Calculated properties

When GaBP2 (P3m1) (biaxially strained by +1.6% in the (11-20) plane, cell otherwise fixed) is calculated with evGW0@r2SCAN, the calculated band gap is 1.03 eV.
When Ba2TlPCl2 (P-6m2) (-1.5% uniaxial deformation along [1-100]) is calculated with GW (G0W0@LDA), the calculated band gap is 1.40 eV.